[r2SCAN-D4//ωB97X-D3(BJ)] process TeBr4(g) + e⁻ → TeBr3(g) + Br⁺(g) + 2e⁻ (remark: not checked against measurements): 0 K thermochemical limit for the reaction = 13.66 eV
[PBE0-D3(BJ)//ωB97X-D3(BJ)] fragmentation of an isolated Si(SiH3)Cl molecule into SiCl⁻ and SiH3 upon electron attachment (remark: not checked against measurements): 0 K thermochemical limit for the reaction = 1.07 eV
[ωB97M-V//ωB97X-D3(BJ)] reaction GaOCl(g) + e⁻ → GaO⁺(g) + Cl(g) + 2e⁻ (remark: not checked against measurements; unsure, as CCSD(T) disagrees): 0 K thermochemical limit for the reaction = 13.42 eV
[ωB97M-V//ωB97X-D3(BJ)] gas-phase ion-pair formation e⁻ + SbPhCl2 → SbCl2⁻ + Ph⁺ + e⁻ (remark: not checked against measurements; a ground state's spin is unsure): 0 K thermochemical limit for the reaction = 9.11 eV
[ωB97M-V//ωB97X-D3(BJ)] PdO⁻ formation by electron attachment to gas-phase PdOF with loss of a neutral fluorine atom (remark: not checked against measurements): 0 K thermochemical limit for the reaction = 2.20 eV
[B2GP-PLYP-D3(BJ)//ωB97X-D3(BJ)] the gas-phase dissociative electron attachment e⁻ + InH2(OH2) → InH(OH2) + H⁻ (remark: not checked against measurements): 0 K thermochemical limit for the reaction = 0.87 eV
[ωB97M-V//ωB97X-D3(BJ)] gas-phase dissociative ionization e⁻ + SnCl4(py) → SnCl3(py)⁺ + Cl + 2 e⁻, py: pyridine (remark: not checked against measurements): 0 K thermochemical limit for the reaction = 9.78 eV
[r2SCAN-D4//ωB97X-D3(BJ)] fragmentation of an isolated La(SH)2 molecule into La(SH)⁻ and SH upon electron attachment (remark: not checked against measurements): 0 K thermochemical limit for the reaction = 2.93 eV
[r2SCAN-D4//ωB97X-D3(BJ)] ion-pair production in the gas phase (e + W(CO)5(N2) → CO⁺ + W(CO)4(N2)⁻ + e) (remark: not checked against measurements): 0 K thermochemical limit for the reaction = 13.60 eV
[r2SCAN-D4//ωB97X-D3(BJ)] dissociative electron attachment to gas-phase CrF yielding F⁻ and Cr (remark: not checked against measurements): 0 K thermochemical limit for the reaction = 1.68 eV
[r2SCAN-D4//ωB97X-D3(BJ)] the gas-phase dissociative electron attachment e⁻ + CHFBr2 → CFBr2 + H⁻ (remark: not checked against measurements): 0 K thermochemical limit for the reaction = 3.18 eV
[ωB97M-V//ωB97X-D3(BJ)] process CH2ClI(g) + e⁻ → CH2I(g) + Cl⁺(g) + 2e⁻: 0 K thermochemical limit for the reaction = 16.38 eV